Within r²SCAN+rVV10, the reaction PH2(tBu) → C4H10P* + H* (by P-H scission, with the H going to the surface's N or O, opening one of the surface's Si-N bonds; PH2(tBu) = (tert-butyl)phosphine) on amorphous Si2N2O with 1.7 NH2, 3.4 OH and 3.4 NH per nm² (1.18 nm² cell) (remark: this method missed its lab check on barriers; its edge-sharing tetrahedra may be unusually reactive; one patch of a glass that a learned potential made; the slab has a lower form) is found to have an activation barrier (from the adsorbed state) of 1.75 eV and a transition-state energy (relative to the separated reactants) of 1.21 eV.
Within rev-vdW-DF2//r²SCAN+rVV10, the reaction Ru(dmbd)(CO)3 → Ru(CO)3* + dmbd* (Ru(dmbd)(CO)3 = tricarbonyl(2,3-dimethylbutadiene)ruthenium) at a full inhibitor layer of pyridine (bound by pyridine → C5H4N* + ½ H2; 4.5 per nm²) on bare TiN(100) slab (1.78 nm² cell) (remark: not checked against measurements; from a constrained structure, not a true saddle; its electronic state is in doubt) is found to have an activation barrier (from the adsorbed state) of 6.29 eV.
Within ωB97M-V//r²SCAN+rVV10, the reaction aniline → NHPh* + H* (by N-H scission, opening one of the surface's Si-N bonds) on amorphous Si3N4 with 4.3 NH2 and 4.3 NH per nm² (1.16 nm² cell) (remark: r2SCAN+rVV10 missed its lab check on barriers; its edge-sharing tetrahedra may be unusually reactive; one patch of a glass that a learned potential made; the adsorbed and transition states count from slightly different forms of the surface; the slab has a lower form) is found to have an activation barrier (from the adsorbed state) of 1.71 eV.
Within RPBE//r²SCAN+rVV10, the reaction GeH4(g) + Cl* → H* + GeH3Cl(g) (exchange with a surface group; the two bonds swap partners) at a surface Si atom on Cl-covered Si(111) (1.15 nm² cell) (remark: not checked against measurements) is found to have an activation barrier (from the adsorbed state) of 2.64 eV, a transition-state energy (relative to the separated reactants) of 2.71 eV, a reverse barrier (from the adsorbed products) of 2.68 eV and an overall barrier (largest rise from any state to a later one, desorption included) of 2.71 eV.
The reaction H2(g) + CH3* → H* + CH4(g) (exchange with a surface group; the molecule's H atom bonds to the surface group's C atom, and the rest of the molecule stays on the surface) at a surface Ga atom at the trench's edge on otherwise clean GaAs(001)-β2(2×4) surface (a neighbouring As bears H, 2.55 nm² cell) was studied in ωB97M-V//r²SCAN+rVV10 (remark: not checked against measurements), where its activation barrier (from the adsorbed state) equals 2.52 eV, its transition-state energy (relative to the separated reactants) equals 2.40 eV, its reverse barrier (from the adsorbed products) equals 2.94 eV and its overall barrier (largest rise from any state to a later one, desorption included) equals 2.52 eV.
Within rev-vdW-DF2//r²SCAN+rVV10, the reaction O-SiMe2(NMe2)* + H2O2 → O-SiMe(NMe2)(OMe)* + H2O (oxidant's insertion; following O-H* + SiMe2(NMe2)2 → O-SiMe2(NMe2)* + HNMe2; the grafted Si is bonded to one O of the surface) on α-cristobalite SiO2(101) with 4.9 single silanols per nm² (1.63 nm² cell) (remark: not checked against measurements; a structure isn't fully relaxed) is found to have an activation barrier (from the adsorbed state) of 1.70 eV, a transition-state energy (relative to the separated reactants) of 1.07 eV and a reverse barrier (from the adsorbed products) of 5.21 eV.
Within r²SCAN+rVV10, the reaction Ru(dmbd)(CO)3 → Ru(dmbd)(CO)2* + CO (Ru(dmbd)(CO)3 = tricarbonyl(2,3-dimethylbutadiene)ruthenium) on NH<sub>2</sub>/NH<sub>3</sub>-terminated AlN(0001), with NH<sub>2</sub> on 3/4 and NH<sub>3</sub> on 1/4 of the topmost Al atoms (1.00 nm² cell) (remark: this method missed its lab check on barriers; a lower path may exist; the polar slab has an unscreened field; the saddle may be that of another motion) is found to have an activation barrier (from the adsorbed state) of 1.90 eV and a transition-state energy (relative to the separated reactants) of 1.22 eV.
The reaction Cl* + H* → HCl(g) (recombinative desorption) at two bonded surface atoms (Ge-Cl and Sn-H) on otherwise H-passivated Ge(110) surface (1.36 nm² cell) was studied in HSE06-D3(BJ)//r²SCAN+rVV10 (remark: r2SCAN+rVV10 missed its lab check on barriers), where its activation barrier equals 1.85 eV and its reverse barrier (from the adsorbed products) equals 0.46 eV.
The reaction CF3C2H4SH → C3H4F3S* + H* (by S-H scission) on non-crystalline HfO<sub>2</sub> with 6.7 surface OH groups per square nanometer (1.19 nm² cell) was studied in HSE06-D3(BJ)//r²SCAN+rVV10 (remark: r2SCAN+rVV10 missed its lab check on barriers; one patch of a glass that a learned potential made), where its activation barrier (from the adsorbed state) equals 0.15 eV and its transition-state energy (relative to the separated reactants) equals -0.98 eV.
Within r²SCAN+rVV10, the reaction Si2H6(g) → Si2H5* + H* (dissociative adsorption) at the two atoms of one dimer (bare Ge and bare Ge) on H-terminated Si(001)-(2×1) except at the reaction site (2.36 nm² cell) (remark: this method missed its lab check on barriers) is found to have an activation barrier (from the adsorbed state) of 0.40 eV, a transition-state energy (relative to the separated reactants) of -0.03 eV, a reverse barrier of 1.87 eV and an overall barrier (largest rise from any state to a later one) of 0.40 eV.
Within RPBE//r²SCAN+rVV10, the reaction SiH2* → SiH* + H* (decomposition of an adsorbed fragment; the group's H moves to a surface Ge atom that is two bonds from its site) bridging the two atoms of one dimer (Ge and Ge) on otherwise bare Ge(001)-(2×1) (2.56 nm² cell) (remark: r2SCAN+rVV10 missed its lab check on barriers) is found to have an activation barrier of 1.27 eV and a reverse barrier of 0.94 eV.
Within rev-vdW-DF2 on r²SCAN+rVV10 geometries, the reaction Si-Si + H2O → Si-OH + H-Si of one molecule with one Si-Si bond in hydrogenated a-Si containing 10 atomic percent hydrogen (represented by H<sub>12</sub>Si<sub>108</sub>) (mean over 3 typical bonds) (remark: barely checked against measurements; a learned potential made the glass; probably about 0.2 eV too low, to judge by coupled cluster on molecules; many such bonds gave no path; at some sites a higher saddle may lie on the way) is found to have an activation barrier (from the molecule's lowest state beside the bond) of 0.94 eV.